DFT results

r2SCAN meta-GGA gives Ti5CuAl4 (P4/mmm) a density of states within about 0.4 eV of the Fermi level of 0.820 states/eV per atom.
optB88-vdW predicts that the strontium arsenide Sr<sub>5</sub>As<sub>3</sub> (P6<sub>3</sub>/mcm, No. 193) has a density of states within about 0.4 eV of the Fermi level of 0.248 states/eV per atom.
DFT (PBEsol) gives the Fe-Co-Pd-Ni compound Fe<sub>2</sub>Co<sub>2</sub>Pd<sub>3</sub>Ni (P2/m, No. 10) a density of states within about 0.4 eV of the Fermi level of 0.932 states/eV per atom, a spin polarisation near the Fermi level of -66.30 % and a largest spin moment on one atom of 2.918 μB.
DFT-LDA predicts that a Sb atom occupying an As lattice site in ordered InP<sub>0.5</sub>As<sub>0.5</sub> (P4/mmm, No. 123) (1/8 substitution) has a density of states within about 0.4 eV of the Fermi level of 0.539 states/eV per atom.
r²SCAN+rVV10+SOC predicts that CoPd3Si4 (Pm) has a density of states within about 0.4 eV of the Fermi level of 0.263 states/eV per atom.
r2SCAN meta-GGA gives a neutral S vacancy (site 3 of 4) in Hf2ZrTaS8 (P2/m) (24-atom cell) a density of states within about 0.4 eV of the Fermi level of 0.425 states/eV per atom.
r2SCAN meta-GGA predicts that the hafnium tantalum niobium nitride HfTa<sub>2</sub>Nb<sub>3</sub>N<sub>6</sub> (P-6m2, No. 187) has a density of states within about 0.4 eV of the Fermi level of 0.214 states/eV per atom.
HSE06 hybrid DFT gives a neutral missing O atom (next to 2 Ru) in strontium titanium ruthenium oxide Sr<sub>3</sub>TiRuO<sub>7</sub> (I4mm, No. 107) (48 atoms per supercell) (remark: doubtful: the cells may differ in a second way, such as a distortion that only some of them made, so their differences needn't come from the stated change) a density of states within about 0.4 eV of the Fermi level of 0.014 states/eV per atom.
HSE12 gives a neutral missing N atom (site 3 of 5) in ordered Hf<sub>0.6</sub>Zr<sub>0.4</sub>N (Cm, No. 8) (30 atoms per supercell) a density of states within about 0.4 eV of the Fermi level of 0.235 states/eV per atom.
N12 gives Y3PdIn5 (P31m) a density of states within about 0.4 eV of the Fermi level of 0.377 states/eV per atom.
HSE06 hybrid DFT predicts that a neutral As vacancy in MgRuAs (Pnma) (24-atom cell) has a density of states within about 0.4 eV of the Fermi level of 0.344 states/eV per atom.
HSE06 hybrid DFT gives a neutral missing Sn atom (5-fold site) in Ba-Mg-Sn-Bi compound Ba<sub>2</sub>Mg<sub>4</sub>Sn<sub>3</sub>Bi (P-4m2, No. 115) (30 atoms per supercell) (remark: doubtful) a density of states within about 0.4 eV of the Fermi level of 0.258 states/eV per atom.
HISS predicts that a W atom occupying a Mo lattice site (next to 8 Mo) in Ta-Mo compound Ta<sub>3</sub>Mo<sub>5</sub> (Im-3m, No. 229) (1/20 substitution) has a density of states within about 0.4 eV of the Fermi level of 0.463 states/eV per atom.
HSE06 hybrid DFT predicts that a Li atom occupying a Mo lattice site in alpha-MoB<sub>2</sub> (P6/mmm, No. 191) (1/18 substitution) has a density of states within about 0.4 eV of the Fermi level of 0.363 states/eV per atom.
r2SCAN meta-GGA predicts that a Sc atom occupying a Ta lattice site (site 1 of 3) in hafnium tantalum niobium carbide Hf<sub>3</sub>Ta<sub>4</sub>NbC<sub>8</sub> (P2/m, No. 10) (1/8 substitution) has a density of states within about 0.4 eV of the Fermi level of 0.240 states/eV per atom.
SCAN+rVV10 gives P substituting for N in Ca2N (R-3m) (1 in 16) a density of states within about 0.4 eV of the Fermi level of 0.289 states/eV per atom.
HSE06 hybrid DFT gives a Pd atom occupying an Au lattice site in Mg<sub>2</sub>Y<sub>3</sub>Au<sub>2</sub>AgIn (Cm, No. 8) (1/6 substitution) a density of states within about 0.4 eV of the Fermi level of 0.552 states/eV per atom.
SOGGA gives I substituting for Te in InTe (Fm-3m) (1 in 16) a density of states within about 0.4 eV of the Fermi level of 0.440 states/eV per atom.
r2SCAN meta-GGA predicts that a neutral H interstitial in TaVRh6 (P4/mmm) (32-atom cell) has a density of states within about 0.4 eV of the Fermi level of 0.577 states/eV per atom.
r2SCAN meta-GGA predicts that a vanadium atom occupying a Ta lattice site (12-fold site) in tantalum boride Ta<sub>3</sub>B<sub>4</sub> (Immm, No. 71) (1/15 substitution) has a density of states within about 0.4 eV of the Fermi level of 0.278 states/eV per atom.
DFT-LDA predicts that the hafnium bismuth antimonide Hf<sub>2</sub>Bi<sub>3</sub>Sb<sub>3</sub> (Cm, No. 8) has a density of states within about 0.4 eV of the Fermi level of 0.498 states/eV per atom and an energy of mixing from HfBi3 and HfSb3 in the Cmcm structure of 9.196 meV/atom.
optB88-vdW gives Mg3Y2Lu2Co2 (P2/m) a density of states within about 0.4 eV of the Fermi level of 0.883 states/eV per atom.
PBEsol+SOC gives a neutral missing Al atom (2-fold site) in Fe-Al compound FeAl<sub>5</sub> (I4/mcm, No. 140) (24 atoms per supercell) a density of states within about 0.4 eV of the Fermi level of 0.620 states/eV per atom, a net spin moment of the cell of 1.819 μB, a largest spin moment on one atom of 0.704 μB and a largest orbital moment on one atom, in size of 0.047 μB.
DFT (PBEsol) gives neutral Zn on the W site in W-Zn-Al compound WZnAl<sub>2</sub> (I-4m2, No. 119) (36 atoms per supercell) a density of states within about 0.4 eV of the Fermi level of 0.230 states/eV per atom.